Nb2C (space group P-3m1, #164), dilute Be solute
functional: r2SCAN meta-GGA
heat of solution of beryllium on the carbon sublattice: 1.44 eV
heat of solution of beryllium on the carbon sublattice at the solubility limit: 1.89 eV
volume change per Be atom substituting for C: 3.6 Å3

ordered Hf1.5Zr0.5C (space group R-3m, #166), dilute Be solute
functional: r2SCAN meta-GGA
heat of solution of beryllium on the carbon sublattice: 1.08 eV
heat of solution of beryllium on the carbon sublattice at the solubility limit: 1.39 eV
volume change per Be atom substituting for C: 6.7 Å3